Calculated properties

Compound; Symmetry; Method; Mean distance from the Au site to its 8 nearest neighbours [Å]
Rh2Au4In7Sn; Pm; r2SCAN meta-GGA; 2.861